First-principles data

MACE-MPA-0 (machine-learned potential) gives the (10-10) surface of Sc3ZnAl3Ge2 (P-62m) (11.7 Å film) a surface energy of 1.17 J/m2. DFT-PBEsol predicts that a (100) slab of Ge1 Te1 U1 (I4/mmm, #139) (6.1 Å slab) has a surface energy of 1.28 J/m2. r²SCAN+rVV10 predicts that the (001) surface of CoS2Cl2 (C2/m) (7.0 Å film) (remark: doubtful: a missing or small moment may come from starting with too little spin, or none) has a surface energy of 0.54 J/m2. N12 gives a (100) slab of Se2 Te1 Zn3 (I-4m2, #119) (8.2 Å slab) (remark: doubtful: it includes the strain energy of another functional's geometry) a surface energy of 0.24 J/m2. PET-OMat-S (machine-learned potential) gives the (11-20) surface of LaPd2Ga (R-3m) (4.4 Å film) a surface energy of 0.96 J/m2. r²SCAN+SOC predicts that the (101) surface of Ti3Ir2Pt (P4/mmm) (11.1 Å film) (remark: doubtful: it includes the strain energy of another functional's geometry) has a surface energy of 2.43 J/m2. DFT-r2SCAN predicts that a (110) slab of Heusler NbCo2Ga (6.2 Å slab) (remark: doubtful) has a surface energy of 2.49 J/m2. r²SCAN+rVV10 gives a (100) slab of P1 S2 Sc4 Si1 (I-4m2, #119) (5.2 Å slab) (remark: doubtful: it includes the strain energy of another functional's geometry) a surface energy of 0.96 J/m2. PET-MAD-S 1.6 (machine-learned potential) gives a (101) slab of Mo4 Pt1 Ta5 (P4/mmm, #123) (12.6 Å slab) a surface energy of 3.21 J/m2. PET-MAD-S 1.6 (machine-learned potential) predicts that a (10-11) slab of Cu6 Pt1 (R-3m, #166) (10.4 Å slab) has a surface energy of 1.68 J/m2. PET-MAD-S 1.6 (machine-learned potential) predicts that a (100) slab of Au2 Ga2 Y1 (P4/nmm, #129) (10.6 Å slab) has a surface energy of 1.19 J/m2. SOGGA predicts that a (11-20) slab of Ag1 Cu1 Zn2 (R-3m, #166) (6.9 Å slab) (remark: doubtful: it includes the strain energy of another functional's geometry) has a surface energy of 1.42 J/m2. DFT-r2SCAN gives a (110) slab of ordered Mg0.5Hg0.5Te (I-42d, #122) (11.4 Å slab) a surface energy of 0.26 J/m2. DFT-r2SCAN gives the (100) surface of K2Sn3Te5 (C2/m) (13.6 Å film) a surface energy of 0.13 J/m2. WC predicts that a (010) slab of Ba1 F8 Mo2 (Immm, #71) (12.5 Å slab) (remark: not the ground state; doubtful: it includes the strain energy of another functional's geometry) has a surface energy of 0.10 J/m2. DFT-PBEsol predicts that a (110) slab of Al5 Ni3 Pt2 (P4/mmm, #123) (6.3 Å slab) has a surface energy of 1.53 J/m2. DFT-PBEsol predicts that the (100) surface of Li2BaAs2 (I4/mmm) (6.7 Å film) has a surface energy of 0.95 J/m2. PET-OMat-S (machine-learned potential) gives a (101) slab of Al1 Sc5 Zn4 (P4/mmm, #123) (6.5 Å slab) a surface energy of 1.36 J/m2. EAM (force field) predicts that the (100) surface of CoPt2Cu (I4/mmm) (5.7 Å film) has a surface energy of 2.52 J/m2. DFT-HSE06 predicts that the (11-20) surface of Co3NiCu2 (P-6m2) (6.2 Å film) (remark: doubtful: it includes the strain energy of another functional's geometry) has a surface energy of 1.40 J/m2. DFT-r2SCAN predicts that a (11-20) slab of Ga1 H1 Si1 Sr1 (P3m1, #156) (6.2 Å slab) has a surface energy of 0.93 J/m2. DFT-HSE06 predicts that a (110) slab of ordered Ga0.5Al0.5Sb (I-42d, #122) (13.0 Å slab) has a surface energy of 0.59 J/m2. DFT-r2SCAN predicts that a (110) slab of Al1 Mo1 Ni1 Ta1 (F-43m, #216) (6.5 Å slab) has a surface energy of 2.32 J/m2. r²SCAN+SOC gives a (110) slab of Br5 In1 Tl4 (I4/m, #87) (22.0 Å slab) (remark: doubtful: it includes the strain energy of another functional's geometry) a surface energy of 0.11 J/m2. PET-OMat-S (machine-learned potential) gives a (100) slab of Ir1 Nb1 Sr1 (P4/nmm, #129) (6.8 Å slab) a surface energy of 1.18 J/m2. WC predicts that a (11-20) slab of Ga1 O3 Si1 (P-31m, #162) (7.0 Å slab) (remark: doubtful: it includes the strain energy of another functional's geometry) has a surface energy of 1.31 J/m2. r²SCAN+SOC predicts that a (010) slab of Mo1 Nb3 Ru1 (Cmcm, #63) (16.1 Å slab) has a surface energy of 3.05 J/m2. DFT-PBEsol predicts that a (100) slab of Ba1 F1 S1 (C2/m, #12) (8.8 Å slab) has a surface energy of 0.66 J/m2. DFT-PBEsol predicts that a (100) slab of Au2 Ga1 Sr1 Zn1 (I-4m2, #119) (6.4 Å slab) has a surface energy of 0.92 J/m2. DFT-HSE06 gives the (100) surface of BaSe2S (P-421m) (14.1 Å film) a surface energy of 0.32 J/m2. DFT-PBEsol predicts that a (11-20) slab of Cu1 F6 Mg1 Na1 (P312, #149) (10.3 Å slab) has a surface energy of 0.59 J/m2. DFT-PBEsol gives a (010) slab of ordered In0.8Ga0.2As0.8Sb0.2 (Cm, #8) (6.5 Å slab) a surface energy of 0.55 J/m2.